Simulation summary

| compound | symmetry | system | method | result |
|---|---|---|---|---|
| RuRhPt₂Al₄(110) surface | P4mm, #99 | slab thickness = 6.5 Å | r2SCAN | mean nearest-neighbour distance 2.537 Å; separation of the film's two opposite outermost atomic planes 4.623 Å; minimum nearest-neighbour distance 2.449 Å |
| Ta₃NbRu₂ | Amm2, #38 | - | PBEsol | volume per atom 16.2 Å³ per atom |